DFT results

Ba<sub>3</sub>SiO<sub>5</sub> in #140 | DFT-r2SCAN | depth of the self-trapped hole's level 1.25 eV | hole self-trapping energy 0.50 eV | depth of the level of a hole self-trapped on O 1.25 eV
Bi<sub>4</sub>CaO<sub>8</sub> in #2 | DFT-r2SCAN | bulk modulus 58 GPa
CuCa<sub>2</sub> in #62 | rev-vdW-DF2 | elongation of the equilibrium shape 1.18 | flatness of the equilibrium shape 1.19 | share of the equilibrium shape on its main form of face 28 % | mean surface energy of the equilibrium shape 0.61 J/m² | formation energy of a 5 nm particle 0.010 eV per atom | sphericity of the equilibrium shape 0.92
monoclinic Sc<sub>2</sub>O<sub>3</sub>, Sn replacing Sc (Sn<sub>Sc</sub>) | the study of a defect (r2SCAN, against HSE06's band edges) | defect's formation energy in mid-gap, under the growth that favours it 0.34 eV
NiGa15Bi8P8 in C2 | DFT-HSE06 | calculated band gap 0.00 eV
(113) Y<sub>2</sub>Ge<sub>5</sub> surface in #59 | DFT-r2SCAN | work function 3.97 eV
10H-ZnS | DD-RSH-CAM with spin-orbit coupling | calculated excess of the least direct gap over the band gap by DD-RSH-CAM 0.00 eV
Cu<sub>2</sub>Nd<sub>4</sub>O<sub>7</sub> in #12 | DFT-r2SCAN | density 7.04 g/cm³ | energy above competing phases 38 meV/atom